Simulation summary

[r2SCAN+rVV10] Ba3Au2 (R-3m): imaginary part of the dielectric constant due to interband transitions at 0.5 eV = 37, imaginary part of the dielectric constant due to interband transitions at 0.75 eV = 22, imaginary part of the dielectric constant due to interband transitions at 1 eV = 29, imaginary part of the dielectric constant due to interband transitions at 1.25 eV = 28, imaginary part of the dielectric constant due to interband transitions at 1.5 eV = 18, imaginary part of the dielectric constant due to interband transitions at 2 eV = 7.2
[DFT-r2SCAN] Mg2Ag7Sn2Sb (#65): imaginary part of the dielectric constant due to interband transitions at 0.5 eV = 92, imaginary part of the dielectric constant due to interband transitions at 0.75 eV = 57, imaginary part of the dielectric constant due to interband transitions at 1 eV = 36, imaginary part of the dielectric constant due to interband transitions at 1.25 eV = 20, imaginary part of the dielectric constant due to interband transitions at 1.5 eV = 18, imaginary part of the dielectric constant due to interband transitions at 2 eV = 17
[DFT-r2SCAN] Ca2Ni6P3 (#189): imaginary part of the dielectric constant due to interband transitions at 0.5 eV = 58, imaginary part of the dielectric constant due to interband transitions at 0.75 eV = 39, imaginary part of the dielectric constant due to interband transitions at 1 eV = 38, imaginary part of the dielectric constant due to interband transitions at 1.25 eV = 32, imaginary part of the dielectric constant due to interband transitions at 1.5 eV = 29, imaginary part of the dielectric constant due to interband transitions at 2 eV = 19
[DFT-r2SCAN] NiAs-type FeN: imaginary part of the dielectric constant due to interband transitions at 0.5 eV = 80, imaginary part of the dielectric constant due to interband transitions at 0.75 eV = 59, imaginary part of the dielectric constant due to interband transitions at 1 eV = 43, imaginary part of the dielectric constant due to interband transitions at 1.25 eV = 33, imaginary part of the dielectric constant due to interband transitions at 1.5 eV = 31, imaginary part of the dielectric constant due to interband transitions at 2 eV = 21